Simulation summary

Within r²SCAN, NaPd3HgS2 [R-3m] is found to have an E_form of -0.51 eV/atom. HfZrSn2O8 [P2] was studied in HSE, where its calculated minimum direct band gap equals 4.88 eV.